ordered Al₀.₂₅Sc₀.₅In₀.₂₅N in I4/mmm
functional: PBE
lowest optical phonon at the zone centre (negative if imaginary): -144.5 cm⁻¹

ordered Sr₀.₈₇₅Ca₀.₁₂₅HfO₃ in Pm3̄m
functional: PBE
density: 7.244 g/cm³
mean distance to the nearest neighbour: 2.237 Å
lattice constant a: 8.268 Å
mean distance from the Hf site to its 6 nearest neighbours: 2.067 Å

zirconium niobium phosphide (ZrNbP) in Pnma, (001) in-plane biaxial strain of +1.2%
functional: PBEsol
longest distance from Nb to its first shell of neighbours: 2.788 Å
strain normal to the (001) plane: -0.724 %

ordered W₀.₅Mo₀.₅S₂, 2D form
functional: PBE
lattice constant a: 3.185 Å
lattice constant b: 11.03 Å
mean distance to the nearest neighbour: 2.414 Å
height between the outermost atoms: 3.143 Å

tetragonal BaTiO3 in P4mm
functional: SCAN
calculated smallest direct gap: 2.560 eV
experimental value: smallest direct gap = 3.05 eV (298 K, optical absorption)

yttrium orthoaluminate in R3m
functional: MACE-MPA-0 (machine-learned potential)
lowest optical phonon at the zone centre (negative if imaginary): 36.75 cm⁻¹

InAl2N3 in P3m1, -4.5% biaxial strain in the (0001) plane
functional: PBEsol
remark: doubtful
mean electronic relative permittivity: 5.911

Hf₅SiN₈ in I4̄, 2 GPa
functional: HSE06@PBE
calculated smallest direct gap: 2.725 eV

Pb₂AsVO₆ in Amm2
functional: PBEsol
formation energy: -1.65 eV/atom

strontium ruthenium titanium oxide (Sr₂RuTiO₆) in P4/mmm, (001) in-plane biaxial strain of -0.8%
functional: LDA
density of states within about 0.2 eV of the Fermi level: 0.364 states/eV per atom
spin polarisation near the Fermi level: 11.61 %

sodium platinum carbide (Na₂PtC₂) in P3̄m1
functional: r2SCAN
volume: 18.1 Å³/atom

ordered Mg₀.₁₂₅Cd₀.₅Zn₀.₃₇₅O in Pm
functional: r2SCAN
lattice constant a: 8.131 Å
lattice constant b: 3.395 Å
lattice constant c: 8.142 Å
density: 5.921 g/cm³
mean distance to the nearest neighbour: 2.027 Å
β of the conventional cell: 95.20 °